According to transition-state theory on HSE06-D3(BJ)//r2SCAN+rVV10, the reaction O-H* + MoO2Cl2 → O-MoO2Cl* + HCl at a full inhibitor layer of benzotriazole (bound by benzotriazole + OH* → C6H4N3* + H2O; 2.1 per nm²), less one molecule per cell, on amorphous SiO2 with 4.1 OH per nm² (1.45 nm² cell, gas at 10 Pa) (remark: not checked against measurements; one patch of a glass that a learned potential made; the reference layer relaxed to a lower form; the slab has a lower form; with estimated vibrations) has an Arrhenius activation energy referenced to the adsorbed state at 400 °C of 1.03 eV, a log10 k$_{fwd}$ (k$_{fwd}$ in s⁻¹, adsorbed reactant) at 400 °C of 5.5, a log10(k$_{rev}$/s⁻¹) at 400 °C of 10.0, an Arrhenius activation energy of the gaseous product's desorption step, 400 °C of 0.31 eV, a base-10 logarithm of the product desorption rate constant in s⁻¹ at 400 °C of 13.0 and a decadic logarithm of the reaction probability per incident molecule at 400 °C of -5.8.
At the transition-state theory on r2SCAN+rVV10 level, the reaction C5H7O2* + H2 → Hacac + H* at a full inhibitor layer of acetylacetone (enol) (bound by Hacac + NH2* → C5H7O2* + NH3; 3.4 per nm²) on a-Si$_3$N$_4$ with 4.3 NH$_2$/nm² and 4.3 NH/nm² (1.16 nm² cell, gas at 10 Pa) (remark: this method missed its lab check on layers' densities and losses; a higher saddle may lie on the way; its edge-sharing tetrahedra may be unusually reactive; one patch of a glass that a learned potential made; the slab has a lower form) shows an Arrhenius activation energy referenced to the adsorbed state at 250 °C of 1.99 eV, a log10 of the frequency factor for reaction of the adsorbed molecule in s⁻¹ at 250 °C of 10.5, a log10 k$_{fwd}$ (k$_{fwd}$ in s⁻¹, adsorbed reactant) at 250 °C of -8.7, a log10(k$_{rev}$/s⁻¹) at 250 °C of -4.4 and a decadic logarithm of the reaction probability per incident molecule at 250 °C of -21.7.